First-principles data

Within LAK on r²SCAN geometries, an H atom (neighbours Ga at 1.58 Å (which has 3 O), Ga at 1.93 Å (4 O); nearest O at 2.52 and 2.67 Å) at an O vacancy holding one H (charge -1; as H on metal; the missing O was bonded to 1 In and 2 Ga; nearest metals Ga at 1.8 Å, Ga at 2.0 Å, In at 2.5 Å, Zn at 3.3 Å and Ga at 3.4 Å) in amorphous In-Ga-Zn oxide (In:Ga:Zn = 1:4:1) (remark: such values missed their lab check, which had only other elements; a learned potential made the glass; it may ionize in a larger cell; metals trap two of the electrons, and in HSE06 such forms are almost never as stable as charge +1) is found to have a ²H quadrupolar coupling constant (C_Q) of 0.094 MHz and an EFG asymmetry parameter η of 0.09.
An H atom (of a hydroxyl; nearest O at 0.982 and 1.95 Å; its O has In at 2.11 Å (which has 5 O), Ga at 2.15 Å (5 O), In at 2.33 Å (6 O)) at interstitial H (charge -1; as a hydroxyl; nearest metals Ga at 2.4 Å, Ga at 2.5 Å, In at 2.6 Å, In at 2.9 Å and Ga at 3.3 Å) in amorphous In-Ga-Zn oxide (In:Ga:Zn = 3:2:1) was studied in HSE06 on r²SCAN geometries (remark: such values missed their lab check, which had only other elements; a learned potential made the glass; metals trap two of the electrons, and in HSE06 such forms are almost never as stable as charge +1), where its ²H quadrupolar coupling constant (C_Q) equals 0.243 MHz and its EFG asymmetry parameter η equals 0.03.
Within HSE06 on r²SCAN geometries, an H atom (neighbours Zn at 1.61 Å (which has 3 O), Zn at 1.64 Å (3 O); nearest O at 2.53 and 2.78 Å) at an O vacancy holding two H (charge 0; as two H on metals; the missing O was bonded to 4 Zn; nearest metals Zn at 1.6 Å, Zn at 2.1 Å, Zn at 2.1 Å, Zn at 2.7 Å and Zn at 3.5 Å) in a-GaZnO (Ga:Zn = 1:5) (remark: such values missed their lab check, which had only other elements; a learned potential made the glass; includes a lasting rearrangement of the glass) is found to have a ²H quadrupolar coupling constant (C_Q) of 0.089 MHz and an EFG asymmetry parameter η of 0.24.
Within DFT-r2SCAN, an H atom (neighbours Zn at 1.62 Å (which has 3 O), Zn at 1.94 Å (4 O); nearest O at 2.39 and 2.67 Å) at an O vacancy holding one H (charge -1; as H on metal; the missing O was bonded to 2 In and 2 Zn; nearest metals In at 1.9 Å, Zn at 2.1 Å, Zn at 2.1 Å, In at 2.2 Å and Zn at 3.5 Å) in amorphous In-Zn oxide (In:Zn = 1:2) (remark: such values missed their lab check, which had only other elements; a learned potential made the glass; it may ionize in a larger cell; metals trap two of the electrons, and in HSE06 such forms are almost never as stable as charge +1) is found to have a ²H quadrupolar coupling constant (C_Q) of 0.064 MHz and an EFG asymmetry parameter η of 0.02.
An H atom (of a hydroxyl; nearest O at 1.008 and 1.65 Å; its O has Ga at 2.00 Å (which has 4 O), Zn at 2.01 Å (4 O), Ga at 2.19 Å (3 O)) at interstitial H (charge -1; as a hydroxyl; nearest metals Ga at 2.5 Å, Zn at 2.5 Å, Ga at 2.5 Å, Ga at 2.7 Å and Ga at 2.8 Å) in a-GaZnO (Ga:Zn = 2:1) was studied in DFT-r2SCAN (remark: such values missed their lab check, which had only other elements; a learned potential made the glass; metals trap two of the electrons), where its ²H quadrupolar coupling constant (C_Q) equals 0.176 MHz and its EFG asymmetry parameter η equals 0.09.
An H atom (neighbours Ga at 1.62 Å (which has 3 O), In at 2.07 Å (5 O); nearest O at 2.76 and 2.78 Å) at an O vacancy holding one H (charge +1; as H on metal; the missing O was bonded to 1 In and 2 Ga; nearest metals Ga at 1.6 Å, In at 2.3 Å, Ga at 2.7 Å, Ga at 2.9 Å and Ga at 3.2 Å) in a-InGaO (In:Ga = 1:5) was studied in HSE06 on r²SCAN geometries (remark: such values missed their lab check, which had only other elements; a learned potential made the glass; includes a lasting rearrangement of the glass), where its ²H quadrupolar coupling constant (C_Q) equals 0.066 MHz and its EFG asymmetry parameter η equals 0.36.
Within DFT-r2SCAN, an H atom (of a hydroxyl; nearest O at 1.008 and 1.62 Å; its O has In at 2.11 Å (which has 6 O), Zn at 2.13 Å (5 O)) at interstitial H (charge +1; as a hydroxyl; nearest metals In at 2.5 Å, In at 2.6 Å, Zn at 2.6 Å, In at 2.7 Å and Zn at 2.7 Å) in amorphous mixed oxide of indium, gallium and zinc in the atomic proportions 5:1:3 (remark: such values missed their lab check, which had only other elements; a learned potential made the glass) is found to have a ²H quadrupolar coupling constant (C_Q) of 0.174 MHz and an EFG asymmetry parameter η of 0.01.
An H atom (of a hydroxyl; nearest O at 0.983 and 1.90 Å; its O has Ga at 1.98 Å (which has 5 O), Zn at 2.08 Å (5 O), Zn at 2.25 Å (5 O)) at interstitial H (charge +1; as a hydroxyl; nearest metals Zn at 2.5 Å, Ga at 2.5 Å, Zn at 2.5 Å, Zn at 2.6 Å and Ga at 2.8 Å) in a-GaZnO (Ga:Zn = 1:1) was studied in DFT-r2SCAN (remark: such values missed their lab check, which had only other elements; a learned potential made the glass; includes a lasting rearrangement of the glass), where its ²H quadrupolar coupling constant (C_Q) equals 0.241 MHz and its EFG asymmetry parameter η equals 0.03.
Within DFT-r2SCAN, an H atom (neighbours In at 1.97 Å (which has 5 O), In at 1.97 Å (5 O); nearest O at 2.57 and 2.58 Å) at an O vacancy holding one H (charge -1; as H on metal; the missing O was bonded to 3 In and 1 Zn; nearest metals In at 2.0 Å, In at 2.1 Å, Zn at 2.4 Å, Zn at 3.2 Å and Zn at 3.2 Å) in amorphous mixed oxide of indium, gallium and zinc in the atomic proportions 2:1:3 (remark: such values missed their lab check, which had only other elements; a learned potential made the glass; it may ionize in a larger cell; metals trap two of the electrons, and in HSE06 such forms are almost never as stable as charge +1; includes a lasting rearrangement of the glass) is found to have a ²H quadrupolar coupling constant (C_Q) of 0.054 MHz and an EFG asymmetry parameter η of 0.14.
An H atom (neighbours Ga at 1.52 Å (which has 3 O); nearest O at 2.22 and 2.63 Å) at an O vacancy holding one H (charge -1; as H on metal; the missing O was bonded to 2 In and 2 Ga; nearest metals In at 1.8 Å, Ga at 2.0 Å, In at 2.1 Å, Ga at 2.5 Å and Ga at 3.7 Å) in amorphous In-Ga oxide (In:Ga = 1:2) was studied in HSE06 on r²SCAN geometries (remark: such values missed their lab check, which had only other elements; a learned potential made the glass; metals trap two of the electrons, and in HSE06 such forms are almost never as stable as charge +1), where its ²H quadrupolar coupling constant (C_Q) equals 0.091 MHz and its EFG asymmetry parameter η equals 0.04.
Within LAK on r²SCAN geometries, an H atom (of a hydroxyl; nearest O at 0.988 and 1.72 Å; its O has Ga at 1.92 Å (which has 5 O), Ga at 1.94 Å (4 O)) at an O vacancy holding two H (charge +2; as one H on metal and a hydroxyl; the missing O was bonded to 3 Ga; nearest metals Ga at 1.9 Å, Ga at 2.0 Å, Ga at 2.1 Å, Zn at 3.0 Å and Ga at 3.1 Å) in amorphous Ga-Zn oxide (Ga:Zn = 5:1) (remark: such values missed their lab check, which had only other elements; a learned potential made the glass) is found to have a ²H quadrupolar coupling constant (C_Q) of 0.219 MHz and an EFG asymmetry parameter η of 0.11.
Within LAK on r²SCAN geometries, an H atom (neighbours In at 1.84 Å (which has 4 O), In at 2.18 Å (4 O); nearest O at 2.62 and 2.73 Å) at an O vacancy holding one H (charge -1; as H on metal; the missing O was bonded to 4 In; nearest metals In at 1.7 Å, In at 2.4 Å, In at 2.4 Å, In at 2.8 Å and Zn at 3.4 Å) in a-InZnO (In:Zn = 5:1) (remark: such values missed their lab check, which had only other elements; a learned potential made the glass; metals trap two of the electrons, and in HSE06 such forms are almost never as stable as charge +1) is found to have a ²H quadrupolar coupling constant (C_Q) of 0.048 MHz and an EFG asymmetry parameter η of 0.28.
An H atom (neighbours Zn at 1.75 Å (which has 3 O), Zn at 1.76 Å (3 O), Zn at 2.00 Å (2 O); nearest O at 2.79 and 2.86 Å) at an O vacancy holding one H (charge -1; as H on metal; the missing O was bonded to 1 In and 3 Zn; nearest metals Zn at 1.7 Å, Zn at 1.9 Å, Zn at 2.0 Å, In at 2.4 Å and Zn at 3.6 Å) in amorphous In-Ga-Zn oxide (In:Ga:Zn = 1:1:4) was studied in LAK on r²SCAN geometries (remark: such values missed their lab check, which had only other elements; a learned potential made the glass; it may ionize in a larger cell; metals trap two of the electrons, and in HSE06 such forms are almost never as stable as charge +1; includes a lasting rearrangement of the glass), where its ²H quadrupolar coupling constant (C_Q) equals -0.033 MHz and its EFG asymmetry parameter η equals 0.75.
Within DFT-r2SCAN, an H atom (of a hydroxyl; nearest O at 0.991 and 1.72 Å; its O has In at 2.10 Å (which has 6 O), In at 2.11 Å (5 O), In at 2.25 Å (6 O)) at interstitial H (charge +1; as a hydroxyl; nearest metals In at 2.3 Å, In at 2.6 Å, In at 2.7 Å, In at 2.9 Å and In at 3.3 Å) in amorphous In-Ga-Zn oxide (In:Ga:Zn = 3:1:1) (remark: such values missed their lab check, which had only other elements; a learned potential made the glass; includes a lasting rearrangement of the glass) is found to have a ²H quadrupolar coupling constant (C_Q) of 0.216 MHz and an EFG asymmetry parameter η of 0.07.
An H atom (of a hydroxyl; nearest O at 0.985 and 1.82 Å; its O has In at 2.27 Å (which has 5 O), In at 2.30 Å (4 O), In at 2.31 Å (5 O)) at an O vacancy holding two H (charge +2; as one H on metal and a hydroxyl; the missing O was bonded to 3 In; nearest metals In at 2.2 Å, In at 2.3 Å, In at 2.4 Å, In at 3.2 Å and In at 3.2 Å) in glassy In2O3 was studied in HSE06 on r²SCAN geometries (remark: such values missed their lab check, which had only other elements; a learned potential made the glass), where its ²H quadrupolar coupling constant (C_Q) equals 0.231 MHz and its EFG asymmetry parameter η equals 0.06.
An H atom (of a hydroxyl; nearest O at 0.989 and 1.70 Å; its O has Ga at 1.96 Å (which has 5 O), Ga at 2.09 Å (5 O), In at 2.19 Å (6 O)) at interstitial H (charge +1; as a hydroxyl; nearest metals Ga at 2.6 Å, Ga at 2.6 Å, In at 2.7 Å, Zn at 2.8 Å and Ga at 2.8 Å) in amorphous In-Ga-Zn oxide (In:Ga:Zn = 2:3:1) was studied in LAK on r²SCAN geometries (remark: such values missed their lab check, which had only other elements; a learned potential made the glass; includes a lasting rearrangement of the glass), where its ²H quadrupolar coupling constant (C_Q) equals 0.215 MHz and its EFG asymmetry parameter η equals 0.03.
An H atom (of a hydroxyl; nearest O at 0.972 and 2.10 Å; its O has Ga at 1.96 Å (which has 5 O), Ga at 2.22 Å (5 O), In at 2.29 Å (4 O)) at interstitial H (charge -1; as a hydroxyl; nearest metals Ga at 2.5 Å, Ga at 2.5 Å, Ga at 2.8 Å, In at 2.8 Å and In at 3.0 Å) in amorphous In-Ga-Zn oxide (In:Ga:Zn = 1:2:1) was studied in LAK on r²SCAN geometries (remark: such values missed their lab check, which had only other elements; a learned potential made the glass; it may ionize in a larger cell; metals trap two of the electrons, and in HSE06 such forms are almost never as stable as charge +1; includes a lasting rearrangement of the glass), where its ²H quadrupolar coupling constant (C_Q) equals 0.277 MHz and its EFG asymmetry parameter η equals 0.01.
An H atom (of a hydroxyl; nearest O at 0.972 and 2.58 Å; its O has In at 2.16 Å (which has 5 O), In at 2.29 Å (6 O), In at 2.46 Å (6 O)) at interstitial H (charge +1; as a hydroxyl; nearest metals In at 2.7 Å, In at 2.7 Å, In at 2.7 Å, In at 3.2 Å and In at 3.2 Å) in amorphous mixed oxide of indium, gallium and zinc in the atomic proportions 10:1:1 was studied in DFT-r2SCAN (remark: such values missed their lab check, which had only other elements; a learned potential made the glass; the structure isn't a minimum in HSE06), where its ²H quadrupolar coupling constant (C_Q) equals 0.285 MHz and its EFG asymmetry parameter η equals 0.02.
An H atom (neighbours Zn at 1.67 Å (which has 3 O), Zn at 1.70 Å (2 O); nearest O at 2.58 and 2.75 Å) at an O vacancy holding one H (charge -1; as H on metal; the missing O was bonded to 1 Ga and 3 Zn; nearest metals Zn at 1.5 Å, Ga at 1.7 Å, Zn at 2.0 Å, Zn at 2.3 Å and Ga at 3.4 Å) in amorphous mixed oxide of indium, gallium and zinc in the atomic proportions 1:3:6 was studied in DFT-r2SCAN (remark: such values missed their lab check, which had only other elements; a learned potential made the glass; metals trap two of the electrons, and in HSE06 such forms are almost never as stable as charge +1), where its ²H quadrupolar coupling constant (C_Q) equals 0.057 MHz and its EFG asymmetry parameter η equals 0.41.
An H atom (neighbours Ga at 1.58 Å (which has 3 O); nearest O at 2.63 and 2.64 Å; H at 1.88 Å) at an O vacancy holding two H (charge +2; as one H on metal and a hydroxyl; the missing O was bonded to 1 Ga and 3 Zn; nearest metals Ga at 1.7 Å, Zn at 2.3 Å, Zn at 2.8 Å, Zn at 3.0 Å and Zn at 3.4 Å) in a-GaZnO (Ga:Zn = 1:2) was studied in LAK on r²SCAN geometries (remark: such values missed their lab check, which had only other elements; a learned potential made the glass), where its ²H quadrupolar coupling constant (C_Q) equals 0.076 MHz and its EFG asymmetry parameter η equals 0.10.